{"compound": "β-Ga2O3", "space_group": "C2/m", "system": "Sn–vacancy defect pair (Sn_Ga–V_Ga), charge 0, spin 1, on the Ga site with 4 O at a mean 1.84 Å and the Ga site with 4 O at a mean 1.84 Å, about C2h symmetry, nucleus: Sn with 6 O at 2.03 to 2.06 Å, part of the defect, 3.68 Å from the atom with the most spin", "method": "DFT-HSE06", "remark": "the isotropic part lacks core polarization", "principal ¹¹⁹Sn hyperfine value (smallest in size) [MHz]": 2.09, "principal ¹¹⁹Sn hyperfine value (middle in size) [MHz]": 3.70, "principal ¹¹⁹Sn hyperfine value (largest in size) [MHz]": 4.02}
{"compound": "rutile SnO2", "space_group": "P42/mnm", "system": "In on Sn's site next to interstitial H, charge +1, spin 1/2, about C1 symmetry, nucleus: Sn with 6 O at 2.00 to 2.17 Å, 2.17 Å from the atom with the most spin", "method": "DFT-HSE06", "remark": "the isotropic part lacks core polarization", "principal ¹¹⁹Sn hyperfine value (smallest in size) [MHz]": 103, "principal ¹¹⁹Sn hyperfine value (middle in size) [MHz]": 107, "principal ¹¹⁹Sn hyperfine value (largest in size) [MHz]": 119}
{"compound": "Si", "system": "S–Sn defect pair (S_Si–Sn_Si), charge +1, spin 1/2, about C3v symmetry, nucleus: Sn with 3 Si at 2.53 Å and 1 S at 2.65 Å, part of the defect, 4.03 Å from the atom with the most spin", "method": "DFT-HSE06", "remark": "probably depends on the cell's size; the isotropic part lacks core polarization", "principal ¹¹⁹Sn hyperfine value (smallest in size) [MHz]": 40.3, "principal ¹¹⁹Sn hyperfine value (middle in size) [MHz]": 40.3, "principal ¹¹⁹Sn hyperfine value (largest in size) [MHz]": -122}